NbPtSSe3 (P3m1), neutral Nb vacancy (V_Nb), 24 atoms per supercell by r2SCAN => average DOS within approximately ±0.4 eV of the Fermi level 0.330 states/eV per atom